{"formula": "Al-site Co at the commensurate RuAl(110)/TiN(111) heterointerface, N-terminated on the TiN side", "case": "most stable site, one solute atom per 1.64 nm², matched at 13:21 surface cells, rotated by 11.3°, TiN strained by 1.7% and -1.2%", "xc": "r2SCAN", "remark": "an idealized interface, with no sites tried inside the TiN", "solute-to-nearest-Ru distance for the Co solute [Å]": 2.54, "solute-to-nearest-Al distance for the Co solute [Å]": 2.90, "Q_Bader(Co solute) [e]": 0.32, "magnetic moment of the Co solute (Hirshfeld) [Bohr magnetons]": 2.14, "V_Voronoi of the Co solute [Å³]": 13.0}